DFT results

Mg$_2$Zn$_3$S$_2$Se$_3$ [Imm2, No. 44] | DFT (PBEsol) | calculated direct band gap: 1.847 eV
CH$_7$N$_7$O$_4$ [Pc, No. 7], +0.75% biaxial strain in the (001) plane | HSE06+D3 | largest N–ligand distance in the first coordination shell: 1.360 Å | out-of-plane strain normal to (001): -0.852 %